Calculated properties

| Formula | Symmetry | System | Functional | Result |
|---|---|---|---|---|
| La5Co3Al2 | I213 | - | DFT (PBE) | volume 23.5 Å³/atom |
| W2MoS3Se3 | - | sheet, +2.4% uniaxial strain in its plane, at right angles to a shortest lattice vector | DFT (PBEsol) | lattice constant a 3.193 Å; lattice constant b 17.03 Å; mean distance to the nearest neighbour 2.439 Å; height between the outermost atoms 3.394 Å; shortest distance from W to its first shell of neighbours 2.397 Å; longest distance from W to its first shell of neighbours 2.550 Å |